compound  functional  remark  E_segr vs the solute in its ground-state site in bulk Ru (<0 = bound) [eV]
Zr diffusion along the Σ7 (21-30)[0001] symmetric tilt grain boundary in hcp Ru  DFT (PBEsol)  the same calculation in r2SCAN missed its lab check  -2.24